Experimentally, Cs2S (Pnma) has a formation enthalpy of -87 kcal/mol, or -1.26 eV/atom (298 K). When caesium sulfide (Fm3̄m) is calculated with r2SCAN, the formation energy per atom is -1.23 eV atom⁻¹. We ran rev-vdW-DF2 on YSI (Pmmn) and found that its formation energy per atom is -2.12 eV atom⁻¹. When La₄Ga₂Si₅Ge (C2) is calculated with SevenNet-0 (machine-learned potential), the formation energy per atom is -0.72 eV atom⁻¹. We ran WC on Zn₂In₃ intermetallic (P3̄m1) and found that its formation energy per atom is 0.12 eV atom⁻¹. We ran r2SCAN on CaHfIrAl (F-43m) and found that its formation energy per atom is -0.52 eV atom⁻¹. When LiSrAs (lithium strontium arsenide) (P6₃/mmc) is calculated with LDA, the formation energy per atom is -1.16 eV atom⁻¹. When Na₂LiOCl (P4/mmm) is calculated with LDA, the formation energy per atom is -1.78 eV atom⁻¹. We ran SG4 on CdIn₂GeAs₄ (I4̄2m) and found that its formation energy per atom is -0.07 eV atom⁻¹. We ran r²SCAN+SOC on BaLa₂Zn₃ intermetallic (P4/mmm) (remark: doubtful: it includes the strain energy of another functional's geometry) and found that its formation energy per atom is -0.27 eV atom⁻¹. When Ni₃In₂Ge (nickel indium germanide) (P6/mmm) is calculated with RPA@r²SCAN, the formation energy per atom is -0.15 eV atom⁻¹. When HfPd₂Si₂ (hafnium palladium silicide) (I4/mmm) is calculated with r2SCAN (remark: doubtful: it includes the strain energy of another functional's geometry), the formation energy per atom is -0.71 eV atom⁻¹. When Ti2CuPtGa2 (P-6m2) is calculated with OFR2 (remark: doubtful: it includes the strain energy of another functional's geometry), the formation energy per atom is -0.58 eV atom⁻¹. When Mg₂AuN (magnesium gold nitride) (R3m) is calculated with PET-OMAD-S (machine-learned potential), the formation energy per atom is -0.61 eV atom⁻¹. We ran vdW-DF2 on RbScSnBr6 (P312) (remark: doubtful: it includes the strain energy of another functional's geometry) and found that its formation energy per atom is -1.81 eV atom⁻¹. We ran optB88-vdW on ZrTi₂Te₆ (zirconium titanium telluride) (P3̄1m) and found that its formation energy per atom is -0.78 eV atom⁻¹. We ran PBEsol on Ag₂PSe₄ (I4̄2m) (remark: doubtful: it relaxed to a cell whose proportions differ from the given one's by over 8%) and found that its formation energy per atom is -0.01 eV atom⁻¹. When V₆Mo₃ZnW₂ intermetallic (Immm) is calculated with MACE-MPA-0 (machine-learned potential), the formation energy per atom is -0.08 eV atom⁻¹. When Sn₅GeSi₂C₂ (Cm) is calculated with LDA, the formation energy per atom is 0.54 eV atom⁻¹. We ran rSCAN on TiIrZnAl intermetallic (F4̄3m) (remark: doubtful: it includes the strain energy of another functional's geometry) and found that its formation energy per atom is -0.72 eV atom⁻¹. When stannite-type CZGSe is calculated with HSE06 (remark: doubtful: it includes the strain energy of another functional's geometry), the formation energy per atom is -0.49 eV atom⁻¹. When CsKRb₂Mg₄Sb₄ (I4mm) is calculated with LDA, the formation energy per atom is -0.68 eV atom⁻¹. We ran PET-OMat-S+D3(BJ) (machine-learned potential) on LuAgS2 (C2) and found that its formation energy per atom is -1.43 eV atom⁻¹. When SrPbHg₂O₂S₂ (P3m1) is calculated with mBEEF (remark: doubtful: it includes the strain energy of another functional's geometry), the formation energy per atom is -1.05 eV atom⁻¹. We ran TPSS on BaSeI (Immm) and found that its formation energy per atom is -1.75 eV atom⁻¹.